We ran r²SCAN+rVV10 on BaAu2SiTe4 (I222) (at 300 K) and found that its median heat-carrier speed in the least thermally conductive direction is 0.71 km s⁻¹ and its κ-weighted median phonon lifetime for transport along the least conductive direction is 6.1 ps.